Computed values

Q: What does r2SCAN+rVV10 give for the etch reaction HfF4(s) + Hacac(g) → HfF3(acac)(g) + HF(g) of solid HfF4 (C2/c)?
A: The overall reaction energy, normalised to the number of atoms removed is 2.43 eV.

Q: What does CCSD(T)//ωB97X-D3(BJ) give for the gas-phase dissociative electron attachment e⁻ + BF2Br → BFBr + F⁻ (remark: not checked against measurements)?
A: The 0 K thermochemical limit for the reaction is 3.83 eV.

Task: estimate the rev-vdW-DF2 result for the reaction CN* → C* + N* on Mo(110) precovered with 10.7 O per nm² (1.12 nm² cell) (remark: the layer has a lower arrangement that the search missed; the barrier may be far too high, as the path may not begin at the reactant's lowest pose; the surface itself rearranges; the layer rearranges into a higher form than its reference, and a lower one may exist).
Answer: C–N distance in the transition state, breaking bond 1.75 Å, rigid-slab imaginary frequency at the first-order saddle point, given as a positive number 407 cm-1, net Bader charge on the adsorbate in the activated complex -1.94 e and zero-point energy contribution to the forward activation barrier -0.05 eV

Task: estimate the harmonic transition-state theory on rev-vdW-DF2 result for the dissociation of adsorbed CH2C(C)C(CH3)CO into adsorbed CHC(C)C(CH3)CO and H on Ru(10-15) (remark: this method missed its lab check on barriers; the barrier may be far too high, as the path may not begin at the reactant's lowest pose).
Answer: base-10 logarithm of the forward reaction rate constant in s⁻¹ at 200 °C 5.3, base-10 logarithm of the forward reaction rate constant in s⁻¹ at 300 °C 6.9, base-10 logarithm of the forward reaction rate constant in s⁻¹ at 400 °C 8.0 and log10 of the site-normalized backward rate constant in s⁻¹ at unit coverages, 300 °C 6.6